Calculated properties

We ran r2SCAN on HSE06 geometries on a N interstitial (N$_\text{i}$) in 3C-silicon carbide (space group F$\bar{4}$3m) (3C polytype, charge +2, spin 1/2, about C2v symmetry, nucleus: Si with 4 C at 1.86 to 1.89 Å, 5.3 Å from the atom with the most spin, mean of 4 alike) (remark: the isotropic part lacks core polarization) and found that its isotropic hyperfine interaction with the ²⁹Si nucleus is -6.42 MHz and its axial component b of the ²⁹Si hyperfine tensor (A∥ = a + 2b) is -1.12 MHz.
When O on N's site next to P on Si's site in beta-Si3N4 (space group P63/m) (charge -1, spin 1/2, on the N site with 3 Si at a mean 1.73 Å, about C1 symmetry, nucleus: Si with 4 N at 1.73 to 1.75 Å, 2.88 Å from the atom with the most spin) is calculated with PBEsol on HSE06 geometries (remark: this charge is never the stable one; the isotropic part lacks core polarization), the isotropic hyperfine interaction with the ²⁹Si nucleus is -35.1 MHz and the axial component b of the ²⁹Si hyperfine tensor (A∥ = a + 2b) is -2.25 MHz.
We ran PBEsol on HSE06 geometries on a Fe–Sn defect pair (Fe$_\text{i}$–Sn$_\text{Si}$) in silicon (charge +1, spin 3/2, about C2v symmetry, nucleus: Si with 4 Si at 2.33 to 2.36 Å, 4.8 Å from the atom with the most spin, mean of 2 alike) (remark: the isotropic part lacks core polarization) and found that its isotropic hyperfine interaction with the ²⁹Si nucleus is 0.22 MHz and its axial component b of the ²⁹Si hyperfine tensor (A∥ = a + 2b) is -1.11 MHz.